Calculated properties

Compound	Symmetry	System	Functional	Remark	Vacuum work function [eV]
Hf3TaS2Se6	P2/m	sheet, 2 layers	HSE06+D3(BJ)	-	5.0
Ba3CaMg (001) surface	Cmcm, orthorhombic	6.2 Å slab	HSE	-	2.4
NbCrN	P4/nmm	(101) surface, 11.1 Å film	vdW-DF-cx	-	3.8
Rh4Cu	R-3m	(10-11) surface, 6.9 Å film	r²SCAN	-	4.6
Ir8W (001) surface	I4/mmm, tetragonal	3.8 Å slab	HISS	-	5.8
MgPtGa3	I4mm	(100) surface, 7.6 Å film	HSE	doubtful	3.7
LaMgNi2P2 (11-20) surface	P-3m1, trigonal	4.0 Å slab	HSE	-	3.3
Ca2Ag	P-62m	(10-10) surface, 14.1 Å film	HSE	-	2.7
CoITe	-	neutral iodine vacancy in a sheet, 36-atom host supercell	GGA-PBEsol	-	4.9
BaPPd (11-20) surface	P6_3/mmc, hexagonal	4.2 Å slab	r2SCAN+SOC	-	2.7
Ba2NiRh (11-20) surface	R3m, rhombohedral	8.5 Å slab	HSE	-	2.4
MoNb2Se6	C2/m, monoclinic	two-dimensional structure, 2-layer slab	HSE06+D3(BJ)	-	5.4
GePd5PtSi2 (010) surface	Amm2, orthorhombic	16.7 Å slab	LDA	-	4.9
WPt4	I4/m	(110) surface, 4.4 Å film	r²SCAN	-	5.4
Sn (0001) surface	P6_3/mmc, hexagonal	slab thickness 22.7 Å, H-passivated	PBEsol+D3	-	4.3
AgRhTi4 (110) surface	P4/mmm, tetragonal	4.2 Å slab	GGA-PBEsol	-	4.0